When Mg3HgSe4 in Pm-3m is calculated with HSE06, the K0 is 68 GPa.

We ran HSE06 on MgLa3N in Pm-3m (keeping the MgY3N lattice) and found that its calculated E_gap is 0.00 eV.

When magnesium metastannate (MgSnO3) in R3c is calculated with r2SCAN (remark: without LO-TO splitting), the highest phonon wavenumber at q = 0 (without LO–TO splitting) is 699 cm^-1.

When Y3AlN4 in R-3m is calculated with PET-MAD-S 1.6 (machine-learned potential), the average volume per atom is 13.1 Å³/atom.

We ran PBEsol on La3P2O in Immm and found that its near-Fermi-level density of states (DOS, window half-width ≈ 0.2 eV) is 0.288 states/eV per atom, its shear modulus (VRH average) is 47.13 GPa, its Hill-averaged Young's modulus is 120.0 GPa, its Poisson's ratio (Voigt–Reuss–Hill average) is 0.273, its polycrystalline longitudinal elastic wave velocity vl is 5.051 km s⁻¹ and its transverse acoustic velocity vT in polycrystalline form is 2.824 km s⁻¹.

We ran CHGNet 0.3.0+D3(BJ) (machine-learned potential) on In6As5N in P31m (+1% (10-10) biaxial strain, out-of-plane dimension fixed) and found that its lowest zone-center optical phonon frequency (negative if imaginary) is 11.12 cm^-1.

We ran PBEsol on B3NP2 in Imm2 (uniaxial strain ε = -3% along [010]) and found that its average volume per atom is 9.3 Å³/atom.

We ran MS1 on Cs3RbI4 in Cmmm and found that its calculated E_gap is 4.58 eV.

When M'-lutetium orthotantalate is calculated with B3PW91, the calculated Eg (direct) is 6.293 eV.

We ran LDA on Ti2CoPb in F-43m and found that its near-Fermi-level density of states (DOS, window half-width ≈ 0.2 eV) is 0.533 states/eV per atom, its mean magnitude of the group velocity on the Fermi surface is 1.564 10⁵ m/s, its spin polarization near the Fermi level is 41.61 % and its largest single-site spin moment (m_max) is 1.702 μB.

We ran LDA on Ca6SeS5 in P-62m and found that its calculated E_gap is 2.16 eV.

We ran HSE06 on SnTiO3 in P21/m (keeping the PbTiO3 lattice) and found that its calculated Eg (direct) is 3.169 eV.

When GeSi5C6 in Pmm2 is calculated with r2SCAN, the E_form is -0.24 eV per atom.

We ran PET-OMat-S (machine-learned potential) on ZnNiP in F-43m and found that its E_form is -0.17 eV per atom.

We ran r2SCAN on MgScCu2 in Fm-3m (ε_biax = +2% in the (111) plane) and found that its average volume per atom is 16.4 Å³/atom.

We ran PBEsol on strontium tin oxide (SrSnO3) in Cmcm (remark: without LO-TO splitting) and found that its highest phonon wavenumber at q = 0 (without LO–TO splitting) is 653 cm^-1.

We ran PBEsol on FeCo2Ga4 in I4/mmm and found that its E_form is -0.26 eV per atom.

We ran SG4 on GaAlS2Se in Cm (ε_biax = +0.5% in the (100) plane) (remark: without LO-TO splitting) and found that its highest phonon wavenumber at q = 0 (without LO–TO splitting) is 488 cm^-1.

We ran DD-r2SCANH on NiSnF6 in R-3 (uniaxial strain ε = -3% along [0001]) and found that its calculated E_gap is 8.53 eV.

When YAu4Ag2 in I4/mmm is calculated with PBEsol (remark: without LO-TO splitting), the highest phonon wavenumber at q = 0 (without LO–TO splitting) is 233 cm^-1.

When TaB in Cmcm (+0.75% uniaxial strain along [001]) is calculated with rSCAN, the near-Fermi-level density of states (DOS, window half-width ≈ 0.2 eV) is 0.201 states/eV per atom and the mean magnitude of the group velocity on the Fermi surface is 6.685 10⁵ m/s.

We ran PBEsol on MgHgSi2As3P in P1 (remark: without LO-TO splitting) and found that its highest phonon wavenumber at q = 0 (without LO–TO splitting) is 451 cm^-1.

We ran rigid-ion Morse (force field) on anticotunnite dilithium oxide (uniaxial strain ε = +0.5% along [010]) and found that its elastic strain energy is 0.079 meV atom⁻¹ and its σ_uniaxial (tensile > 0) is 0.649 GPa.

When BaNbP2O8 in C2/m (+2.25% [100] uniaxial strain, lateral dimensions fixed) is calculated with LDA (remark: doubtful: a missing or small moment may come from starting with too little spin, or none), the near-Fermi-level density of states (DOS, window half-width ≈ 0.4 eV) is 0.529 states/eV per atom.